Calculated properties

Within HISS, an O vacancy with added 2 Cl near the interface of amorphous SiO2 on amorphous InGaZnO4 (1.3 Å into the amorphous InGaZnO4 from interface 1) (remark: one site in one model; a lower structure may be missing; includes a wider rearrangement of the stack; not checked against measurements) is found to have a binding energy of 2 Cl relative to free atoms (positive = bound), in charge state +2 before and after of 2.07 eV, an energy released on binding 2 free Cl atoms, for EF = E_VBM of amorphous InGaZnO4 of 2.07 eV and an energy required to remove 2 Cl as free atoms, with EF at the mid-gap of amorphous InGaZnO4 of 2.07 eV.